According to rev-vdW-DF2 with spin-orbit coupling, a bilayer of MoSSe (Se-Mo-S from the bottom) on WSe2 in AbA BaB stacking (sites lettered from the bottom, anions in capitals, strained to a common lattice) (remark: not checked against measurements) has an E_v(K) vs. top-surface vacuum level of -5.837 eV, a layer 1 character of the valence-band maximum (bottom layer = 1) of 98 %, a layer 2 character of the valence-band maximum (bottom layer = 1) of 2 %, a CB edge position (0.55 of the way from the zone centre to K) vs. top vacuum level of -4.817 eV, a wavefunction weight on layer 1 from the bottom at the conduction band edge E_c of 53 % and a wavefunction weight on layer 2 from the bottom at the conduction band edge E_c of 47 %.
According to HSE06, the F-for-O substitution in amorphous In-Zn oxide with 2 In to every 1 Zn (O site, first shell in the undefected cell: 2 Zn at 1.89, 1.98 Å + 2 In at 2.15, 2.18 Å) (remark: a learned potential made the glass; not checked against measurements; one site in one model) has an energy change on filling the oxygen vacancy from ½F₂ (charge +2 before and +1 after, Fermi level at the conduction band edge, negative if favourable) of -3.22 eV.